Computed values

Task: estimate the r2SCAN ΔSCF on r2SCAN+rVV10 geometries result for a surface Si atom (bonded to O and 2 Si, and to O of the adsorbate; 1.4 Å below the adsorbate-free surface's top heavy atom) beside reacted HCOOH (inserted into a surface Si-Si bond) on Si(100)-(2×1), with one OH and one H on each dimer, and every OH on the same side of the row (coverage 0.85 per nm²) (remark: other products may be lower).
Answer: binding energy E_b of the silicon 2p3/2 level with respect to the vacuum level of the surface without adsorbates (calibrated to one measured line) 105.25 eV, binding energy offset of the silicon 2p3/2 photoemission peak from the substrate's own peak 1.68 eV, initial-state contribution to the substrate-referenced silicon 2p3/2 binding-energy shift 0.91 eV and final-state contribution to the Si 2p3/2 core-level shift relative to the substrate peak 0.77 eV

Task: estimate the r2SCAN ΔSCF on r2SCAN+rVV10 geometries result for a surface Si atom (bonded to 3 O, and to O of the adsorbate; 2.3 Å below the adsorbate-free surface's top heavy atom) beside reacted CO2 (turned into C2H3O2 (with CH3 from the slab, on Si)) on SiO2(101) (α-cristobalite, 4.9 Si–CH3 nm⁻²) (coverage 0.61 × 10¹⁴ cm⁻²) (remark: its lab check passed, but had no case like this; other products may be lower).
Answer: binding energy E_b of the silicon 2p3/2 level with respect to the vacuum level of the surface without adsorbates (calibrated to one measured line) 107.84 eV, binding energy offset of the silicon 2p3/2 photoemission peak from the substrate's own peak 0.38 eV, initial-state contribution to the substrate-referenced silicon 2p3/2 binding-energy shift 0.34 eV and final-state contribution to the Si 2p3/2 core-level shift relative to the substrate peak 0.04 eV

Q: What does RPBE ΔSCF on r2SCAN+rVV10 geometries give for a surface Si atom (bonded to 6 Ni and Si, and to Mo of the adsorbate; 1.1 Å below the adsorbate-free surface's top heavy atom) beside intact adsorbed MoO2Cl2 on clean (010)-oriented NiSi surface (Pnma convention, b shorter than a and c) (coverage 0.89 × 10¹⁴ cm⁻²) (remark: its lab check passed, but had no case like this; the thin slab distorts; the surface is metastable, as it has a lower form)?
A: The BE(Si 2p3/2) relative to the Fermi edge with single-line experimental calibration is 99.62 eV and the binding energy offset of the silicon 2p3/2 photoemission peak from the substrate's own peak is -0.06 eV.